crystal & system & theory & result \\
\hline
gas-phase protolytic ligand exchange between Al(CH₃)₃ and (CH₃)₂NNH₂ forming Al(CH₃N(CH₃)NH)(CH₃)₂ and CH₄ & - & ωB97X-D3(BJ) & internuclear separation of the reacting Al–C bond in the first reactant 1.96 Å; first-reactant Mayer bond order for the Al–C bond that undergoes reaction 1.05; q$_{Hirshfeld}$(Al) in the first reactant 0.59 e; length of the reacting H–N bond in the second reactant 1.01 Å; H-N Mayer BO (reacting bond, reactant 2) 0.99 \\
intermediate of the gas-phase ligand exchange Ru(EtCp)(dmpd) + AlCl3 → Ru(EtCp)Cl + Al(dmpd)Cl2 & singlet, with both the old and the new bonds; dmpd: 2,4-dimethylpentadienyl & ωB97X-D3(BJ) & Al–C distance (bond formed in the reaction) 1.97 Å; MBO of the Al–C bond that forms in the reaction 0.95 \\
reactant-complex minimum on the gas-phase potential energy surface for the protolysis Al(CH$_3$)$_2$Cl + HN(CH$_3$)$_2$ → Al(N(CH$_3$)$_2$)(CH$_3$)Cl + CH$_4$ & multiplicity: singlet & ωB97X-D3(BJ) & distance between the Al and C atoms whose bond is broken in the reaction 1.96 Å; Mayer bond order of the reaction's scissile Al–C bond 1.07; distance between the H and N atoms whose bond is broken in the reaction 1.02 Å; Mayer bond order of the reaction's scissile H–N bond 0.94; Al–N distance (bond formed in the reaction) 2.04 Å; MBO of the Al–N bond that forms in the reaction 0.51 \\